Calculated properties

rhombohedral Al4 Ge2 La1 Ni1 [R-3m], (10-10) surface plane, 4.7 Å film | DFT (r2SCAN) | work function: 4.4 eV